DFT results

| formula | symmetry | system | method | remark | result |
|---|---|---|---|---|---|
| orthorhombic lanthanum yttrium oxide | - | - | PBEsol | doubtful | reciprocal of the direction-averaged inverse hole effective mass 2.035 mₑ |
| 4H-germanium carbide | P6₃mc, no. 186 | -2% biaxial strain in the (0001) plane | PBEsol | - | reciprocal of the direction-averaged inverse hole effective mass 0.469 mₑ; strain energy Es 15.81 meV per atom; direction-averaged in-plane stress σip (positive for tension) -10.76 GPa |
| CdZn₄S₄Se | R3m, no. 160 | +1.5% biaxial strain in the (0001) plane | PBE | - | reciprocal of the direction-averaged inverse hole effective mass 0.342 mₑ |
| SrPbTi2O6 | P4/mmm | -2.4% biaxial strain in the (001) plane | RPBE | doubtful | reciprocal of the direction-averaged inverse hole effective mass 0.804 mₑ |
| NiZnTi₂O₆ (nickel zinc titanium oxide) | R3, no. 146 | - | PBEsol | doubtful | reciprocal of the direction-averaged inverse hole effective mass 2.194 mₑ |
| ordered Sc₀.₇₅Al₀.₂₅N | P4̄3m, no. 215 | +0.75% uniaxial strain along [110] | GLLB-SC | - | reciprocal of the direction-averaged inverse hole effective mass 2.632 mₑ |
| GeSi₂ | Cm, no. 8 | +1.6% uniaxial strain along [010], other dimensions held | PBEsol | doubtful: the gap is so narrow that the bands may be inverted | reciprocal of the direction-averaged inverse hole effective mass 0.240 mₑ |
| ordered ZnS₀.₆Se₀.₄ | R3m, no. 160 | at 2 GPa | PBE | - | reciprocal of the direction-averaged inverse hole effective mass 0.348 mₑ |
| cesium magnesium tribromide | P6₃/mmc, no. 194 | - | PBEsol | - | reciprocal of the direction-averaged inverse hole effective mass 1.269 mₑ |
| Sn2SbTaO6 | Pmm2 | - | LDA | doubtful | reciprocal of the direction-averaged inverse hole effective mass 0.757 mₑ |
| Ga₂AlPAs₂ | Cm, no. 8 | - | r2SCAN | - | reciprocal of the direction-averaged inverse hole effective mass 0.209 mₑ |
| Ba₃In₂O₆ (barium indium oxide) | I4/mmm, no. 139 | - | PBEsol | - | reciprocal of the direction-averaged inverse hole effective mass 0.996 mₑ |